First-principles data

At the MACE-MPA-0 (machine-learned potential) level, As replacing Si (As_Si) in Al3Co3Si (space group R-3m, rhombohedral) (substituted fraction x = 1/4) shows an energy of substitution of 0.90 eV.

At the r2SCAN+D3(BJ) level, Pb substituting for Ta in 1T-TaS2 (space group P-3m1) (1 in 18) shows an energy of substitution of 3.76 eV.

At the DFT-LDA level, Br replacing O (Br_O) (site 4 of 4) in C2HO2 (space group P21/m, monoclinic) (substituted fraction x = 1/16) (remark: doubtful: it includes the strain energy of another functional's geometry) shows an energy of substitution of 4.30 eV.

According to PET-OMat-S (machine-learned potential), Cl substituting for Se (site 1 of 2) in a sheet of Pt3S2Se4 (1 in 12) has an energy of substitution of 0.12 eV.

According to DFT-LDA, Te replacing Cl (Te_Cl) in CdC4N2H4Cl2 (space group C2/m, monoclinic) (substituted fraction x = 1/4) (remark: doubtful) has an energy of substitution of 3.32 eV.

At the DFT (r2SCAN) level, Ni replacing Pt (Ni_Pt) in PtRhVW (space group Pmmm, orthorhombic) (substituted fraction x = 1/8) shows an energy of substitution of 0.96 eV.

According to DFT (r2SCAN), Si substituting for Ga in LaRhPdGa2 (space group I-4m2) (1 in 10) has an energy of substitution of -0.40 eV.

At the hybrid DFT (HSE06) level, Sn replacing Co (Sn_Co) in Co3CrMg2S8 (space group R-3m, rhombohedral) (substituted fraction x = 1/6) (remark: not the ground state; doubtful: it includes the strain energy of another functional's geometry) shows an energy of substitution of 0.71 eV.

According to DFT (PBEsol), P replacing S (P_S) (site 2 of 3) in S3Se2TeZn6 (space group Cm, monoclinic) (substituted fraction x = 1/9) has an energy of substitution of 1.86 eV.

According to MS0, Ba replacing Ca (Ba_Ca) in Ca2O4Sn (space group Pbam, orthorhombic) (substituted fraction x = 1/8) (remark: doubtful: it includes the strain energy of another functional's geometry) has an energy of substitution of 1.45 eV.

According to DFT (PBEsol), Si replacing Al (Si_Al) in AlGaInSb3 (space group Amm2, orthorhombic) (substituted fraction x = 1/4) has an energy of substitution of 0.62 eV.

According to DFT (r2SCAN), Sn replacing In (Sn_In) (next to 4 As) in AlAs2In5P4 (space group P-4m2, tetragonal) (substituted fraction x = 1/20) has an energy of substitution of 1.32 eV.

According to DFT (PBEsol), Sn replacing Ge (Sn_Ge) (next to 2 Ge, 2 Ni and 4 Pd) in Ge4NiPd3 (space group Pm, monoclinic) (substituted fraction x = 1/16) has an energy of substitution of 0.14 eV.

According to vdW-DF-cx, Ti substituting for Nb (site 1 of 4) in Nb6WIr (space group Amm2) (1 in 24) (remark: doubtful: it includes the strain energy of another functional's geometry) has an energy of substitution of 0.08 eV.

At the DFT (PBEsol) level, Pb substituting for Al (site 2 of 2) in Al2PSb (space group Pmc21) (1 in 16) shows an energy of substitution of 1.46 eV.

At the DFT (PBEsol) level, N replacing O (N_O) (2-fold site) in CdO6PtRh2 (space group Cmmm, orthorhombic) (substituted fraction x = 1/24) shows an energy of substitution of 2.71 eV.

According to DFT-LDA, Pb substituting for Cu in Cu2CrGaO4 (space group C2/m) (1 in 8) (remark: doubtful: it includes the strain energy of another functional's geometry) has an energy of substitution of 0.96 eV.

At the DFT (r2SCAN) level, Rh replacing Co (Rh_Co) in γ′-Co3Ti (substituted fraction x = 1/24) (remark: doubtful) shows an energy of substitution of -0.76 eV.

According to r2SCAN+SOC, Mo replacing Ti (Mo_Ti) (site 2 of 3) in Al2C2Ti3W (space group P3m1, trigonal) (substituted fraction x = 1/12) has an energy of substitution of 0.94 eV.

According to DFT (r2SCAN), Al substituting for Ga in MgGa2SnAs4 (space group I-42m) (1 in 8) has an energy of substitution of -0.38 eV.

At the SevenNet-0 (machine-learned potential) level, Co substituting for Ni (site 2 of 2) in TiNi3Si8 (space group R-3m) (1 in 12) shows an energy of substitution of -0.45 eV.

At the PET-OMat-S+D3(BJ) (machine-learned potential) level, Ag substituting for Pd in K2PdF3Cl (space group Amm2) (1 in 4) shows an energy of substitution of 0.51 eV.

According to vdW-DF-cx, In replacing Al (In_Al) (site 2 of 2) in Al3C3Hf4Nb2 (space group C2/c, monoclinic) (substituted fraction x = 1/6) (remark: doubtful: it includes the strain energy of another functional's geometry) has an energy of substitution of 0.15 eV.

According to r2SCAN+D3(BJ), Pb replacing Ti (Pb_Ti) in MoSe8Ti2W (space group Imm2, orthorhombic) (substituted fraction x = 1/4) has an energy of substitution of 4.84 eV.

According to DFT-LDA, As substituting for P in CaCu2P2 (space group I4/mmm) (1 in 18) (remark: doubtful: it includes the strain energy of another functional's geometry) has an energy of substitution of 0.25 eV.

According to r2SCAN+SOC, Ga replacing Zn (Ga_Zn) in Ge3Ir4La2Zn (space group P-4m2, tetragonal) (substituted fraction x = 1/4) (remark: doubtful: it includes the strain energy of another functional's geometry) has an energy of substitution of -0.51 eV.

According to OFR2, Cl substituting for Te in In4BiTe2 (space group I41/amd) (1 in 8) has an energy of substitution of -0.74 eV.

According to DFT (PBEsol), Ca replacing Ti (Ca_Ti) in Si2Ti (space group P3212, trigonal) (substituted fraction x = 1/9) has an energy of substitution of 3.37 eV.

According to DFT-LDA, Sn replacing As (Sn_As) in AsLa2Se (space group I41/amd, tetragonal) (substituted fraction x = 1/8) (remark: doubtful: it includes the strain energy of another functional's geometry) has an energy of substitution of 1.93 eV.

According to r2SCAN+rVV10, Sb substituting for Bi in Ba2Au7Bi (space group P-4m2) (1 in 4) has an energy of substitution of -0.20 eV.

According to PET-OMat-S (machine-learned potential), Rh replacing Ge (Rh_Ge) in CuAl2-type FeGe2 (substituted fraction x = 1/16) has an energy of substitution of 0.06 eV.

At the DFT (r2SCAN) level, Si replacing As (Si_As) (site 1 of 2) in As2Ga3In3P4 (space group P1, triclinic) (substituted fraction x = 1/6) shows an energy of substitution of 1.78 eV.